DFT results

1. quartz (SiO₂) (space group P3₂21, trigonal), N substitutional on O paired with a Ga substitutional on Si, charge 0, spin 1, about C1 symmetry, nucleus: O with 2 Si at 1.59 to 1.62 Å, 2.67 Å from the atom with the most spin: r2SCAN on HSE06 geometries (remark: in a test radical the isotropic part was over 25% off the all-electron value) isotropic ¹⁷O hyperfine coupling a -1.51 MHz, axial ¹⁷O hyperfine coupling b (A∥ = a + 2b) -3.63 MHz
2. monoclinic HfO2 (space group P21/c), Ti on Hf's site, charge -1, spin 1/2, about C1 symmetry, nucleus: O with 3 Hf at 2.11 to 2.21 Å and 1 Ti at 2.19 Å, 2.19 Å from the atom with the most spin: HSE isotropic ¹⁷O hyperfine coupling a 1.58 MHz, axial ¹⁷O hyperfine coupling b (A∥ = a + 2b) -1.99 MHz, quadrupole coupling eQVzz/h of ¹⁷O 0.66 MHz, field-gradient asymmetry η 0.73, net spin on the atom (in its Voronoi cell) 0.014 electrons, net p spin on the atom (in its PAW sphere) 0.001 electrons